First-principles data

At the r²SCAN level, YAgAl2 [R-3m] shows an ε′(633 nm) of 1.6 and an imaginary permittivity ε″ at 633 nm of 19.